Simulation summary

CsCl-type LaTe was studied in DFT (LDA), where its near-Fermi-level density of states (DOS, window half-width ≈ 0.2 eV) equals 0.919 states/eV per atom, its Fermi velocity averaged over the Fermi surface equals 4.143 10⁵ m/s, its arithmetic mean of the Voigt and Reuss shear moduli equals 35.75 GPa, its E_Hill equals 91.62 GPa, its ΔE relative to the B1 phase equals 93.08 meV/atom and its ν_VRH equals 0.282.